Calculated properties

r2SCAN+SOC predicts that CsRbTe3 in Cmc21 has an effective mass of electrons of 0.45 m0.
HSEsol gives PbCl3 in Fm-3m an effective mass of electrons of 0.23 m0.